m-ZrO2, Zn incorporated on the Zr sublattice, charge -1, spin 1/2, about C1 symmetry, nucleus: O with 3 Zr at 2.15 to 2.24 Å and 1 Zn at 2.34 Å, 2.61 Å from the atom with the most spin | DD-PBE0 on HSE06 geometries (remark: this charge is never the stable one) | isotropic ¹⁷O hyperfine coupling a -7.37 MHz | axial ¹⁷O hyperfine coupling b (A∥ = a + 2b) -7.27 MHz | quadrupole coupling eQVzz/h of ¹⁷O -1.01 MHz | net spin on the atom (in its Voronoi cell) 0.041 electrons